hexagonal Ti$_4$AuC$_2$Sb (No. 187); TM; density of states within about 0.4 eV of the Fermi energy 0.648 states/eV per atom
trigonal Hf$_5$Si$_3$ (No. 162), sodium substitutional on hafnium (Na$_\text{Hf}$) (8-fold site), 1 in every 30 substituted; r2SCAN+SOC; density of states within about 0.4 eV of the Fermi energy 0.486 states/eV per atom
MoPd6In (P4/mmm); PBEsol; density of states within about 0.4 eV of the Fermi energy 0.682 states/eV per atom; spin polarization near the Fermi level 12.37 %; max. atomic spin moment m$_s$ 0.410 Bohr magnetons
tetragonal BaNbNiAs$_2$ (No. 119), neutral barium vacancy defect (Vac$_\text{Ba}$), 25 atoms/cell; TASK; density of states within about 0.4 eV of the Fermi energy 0.504 states/eV per atom
tetragonal Fe$_3$Ni$_4$Al (No. 139); HSE06; density of states within about 0.4 eV of the Fermi energy 0.423 states/eV per atom; spin polarization near the Fermi level -44.55 %; max. atomic spin moment m$_s$ 3.225 Bohr magnetons
rhombohedral ScZrN$_2$ (No. 166), carbon substitutional on nitrogen (C$_\text{N}$), 1 in every 14 substituted; HISS; density of states within about 0.4 eV of the Fermi energy 0.177 states/eV per atom
Hf2NiSi2 (C2/m), neutral H interstitial, 30-atom cell; r2SCAN+rVV10 (remark: doubtful: the average over energy may be far from the value at the Fermi level itself, and can even change the other way); density of states within about 0.4 eV of the Fermi energy 0.448 states/eV per atom
6R-TaSe2 (R3m); HSE06+D3(BJ); density of states within about 0.4 eV of the Fermi energy 0.438 states/eV per atom
monoclinic Ag$_2$GaAl$_6$ (No. 12), neutral neon interstitial defect (Ne$_\text{i}$), 27 atoms/cell; r2SCAN; density of states within about 0.4 eV of the Fermi energy 0.315 states/eV per atom
monoclinic Hf$_3$Co$_4$Ge$_4$ (No. 12), titanium substitutional on hafnium (Ti$_\text{Hf}$) (6-fold site), 1 in every 9 substituted; r2SCAN+SOC; density of states within about 0.4 eV of the Fermi energy 0.646 states/eV per atom
monoclinic W$_3$Mo (No. 12), niobium substitutional on molybdenum (Nb$_\text{Mo}$), 1 in every 8 substituted; PBEsol; density of states within about 0.4 eV of the Fermi energy 0.506 states/eV per atom
MnIr2Co (P4/mmm), V substituting for Mn, 1 in 8; BEEF-vdW (remark: doubtful); density of states within about 0.4 eV of the Fermi energy 1.162 states/eV per atom; spin polarization near the Fermi level 43.84 %; net magnetic moment of the simulation cell (spin only) 13.92 Bohr magnetons; max. atomic spin moment m$_s$ 2.992 Bohr magnetons
V5Al (C2/m); HSE06; density of states within about 0.4 eV of the Fermi energy 0.608 states/eV per atom
monoclinic HfZrCo$_2$Zn$_2$ (No. 6); vdW-DF2; density of states within about 0.4 eV of the Fermi energy 0.604 states/eV per atom
orthorhombic LaIrRhAs$_2$ (No. 67); MS1; density of states within about 0.4 eV of the Fermi energy 0.578 states/eV per atom
tetragonal Sc$_2$CoAl$_8$ (No. 123), neutral carbon interstitial defect (C$_\text{i}$), 33 atoms/cell; HSE06; density of states within about 0.4 eV of the Fermi energy 0.241 states/eV per atom